DFT results

In_Al in Ta2NiAl3 in R-3m (on 1 of 12 sublattice sites) was studied in r2SCAN meta-GGA, where its density of states within about 0.4 eV of the Fermi level equals 0.513 states/eV per atom.

CaAg2Ge2 in Fmmm was studied in r2SCAN meta-GGA, where its lattice constant a equals 6.102 Å, its lattice constant b equals 6.118 Å, its lattice constant c equals 10.91 Å, its density equals 6.541 g/cm³, its mean distance to the nearest neighbour equals 2.673 Å and its mean distance from Ge to its 5 nearest neighbours equals 2.597 Å.

LaYO4(010) in Cm (d_slab = 7.9 Å) was studied in r2SCAN meta-GGA, where its ionization potential equals 4.13 eV.

BaAlGe in P63/mmc was studied in r2SCAN meta-GGA, where its lattice constant a equals 4.351 Å and its lattice constant c equals 20.83 Å.

Within MACE-MPA-0 (machine-learned potential), Ag substituting for Pd (5-fold site) in LaPd2SbP in Cmme (1 in 12) is found to have a substitution energy of 1.42 eV.

A neutral Sc interstitial in Sc8InS4 in I4/m (26-atom cell, from the pure elements) was studied in HSE06 hybrid DFT (remark: doubtful: it includes the strain energy of another functional's geometry), where its formation energy equals 3.35 eV.

Within r2SCAN meta-GGA, Li2BF5 in I4_1/amd is found to have a lattice constant a of 5.139 Å and a lattice constant c of 11.84 Å.

Within r2SCAN meta-GGA, neutral Ca_i in 6H-Ba3CaRu2O9 (supercell size: 30 atoms, reference: pure elements) (remark: not the ground state) is found to have a formation energy of -0.46 eV.